Calculated properties

DFT-r2SCAN run on Mg₃CdF₈ in Immm finished: density ρ = 3.905 g/cm³, average nearest-neighbour interatomic distance = 2.008 Å, lattice constant a = 6.345 Å, b lattice parameter = 6.673 Å, lattice constant c = 6.776 Å, average distance from Mg to its 6 nearest neighbors = 2.013 Å
DFT-PBEsol run on KNa₂POS₃ in Cm, at 0.5 GPa finished: computed lowest direct bandgap = 3.052 eV
DFT-r2SCAN run on KAgF₂ in P6₃/mmc, -1.5% biaxial strain in the (11-20) plane finished: lattice constant a = 3.499 Å, lattice constant c = 12.04 Å, density ρ = 4.729 g/cm³, average nearest-neighbour interatomic distance = 2.513 Å, shortest F nearest-neighbour distance = 2.494 Å, distance from F to its farthest first-shell neighbor = 2.882 Å
DFT-HSE06 run on Cs3WO3F3 in R3 finished: computed band gap = 6.16 eV
DFT-r2SCAN run on TaNiGa in F4̄3m, -2% biaxial strain in the (001) plane (remark: without LO-TO splitting) finished: highest phonon wavenumber at q = 0 (without LO–TO splitting) = 287 cm^-1
DFT-PBEsol run on Mg₄ZnO₅ in I4/m, +1.5% biaxial strain in the (100) plane finished: minimum optical phonon frequency ω_min at the Γ point (imaginary modes negative) = 177.3 cm^-1, orientation-averaged phonon thermal conductivity at 300 K = 14.02 W/m-K, basal-plane (⊥ c) lattice thermal conductivity at T = 300 K = 14.20 W/m-K, lattice thermal conductivity parallel to c (300 K) = 13.68 W/m-K, directionally averaged lattice thermal conductivity at 300 K without isotope scattering = 14.36 W/m-K
DFT-PBEsol run on Sr2ZrO3F2 in P4/nmm, on the lattice of Sr2TiO3F2 finished: static ε_r = 11.7
SG4 run on NiAs-type barium oxide finished: computed band gap = 2.43 eV; vs observed: BaO (Fm-3m): band gap 4.2 eV (single crystal)